* β-Si3N4(0001) with surface group densities of 6.0 nm⁻² for NH2 and 6.0 nm⁻² for NH, etch step (*N)2(*NH)Si(CF3) + HF(g) → (*N)2(*NH)SiF + CHF3(g) (HF replacing CF3), cell area 1.50 nm²: HSE06-D3(BJ)//r2SCAN+rVV10 lowest unoccupied eigenvalue of the reacted slab, referenced to the vacuum level, with no gas-phase products present -0.74 eV